{"formula": "CCN on the Si-terminated (111) surface of C54-phase TiSi2", "xc": "RPBE//rev-vdW-DF2", "remark": "the same calculation in rev-vdW-DF2 missed its lab check; the surface itself rearranges", "formation energy taking CH4(g), NH3(g) and H2(g) as reference states [eV]": 4.52}